DFT results

r²SCAN+rVV10 predicts that CuFeS2 (copper iron sulfide) (P-4m2) has a net spin moment of 0.00 μB per atom.